First-principles data

Task: estimate the r2SCAN molecular dynamics result for the recoil ejection of F from the surface of initially bare Si(100), with buckled dimers (p(2×2)), then modified (added F: 13.5 per nm²) (kick along the outward normal to the F atom, which has 1 F-Si bond to the surface and is outermost, 1.18 nm² cell at 0 K, one trajectory after a recoil of 7.563 eV).
Answer: normal component of the F kinetic energy after 6.35 fs 6.16 eV, normal component of the F kinetic energy after 13.66 fs 4.23 eV, normal component of the F kinetic energy after 22.48 fs 2.68 eV, normal component of the F kinetic energy after 33.31 fs 1.66 eV, normal component of the F kinetic energy after 46.34 fs 1.08 eV and normal component of the F kinetic energy after 61.37 fs 0.79 eV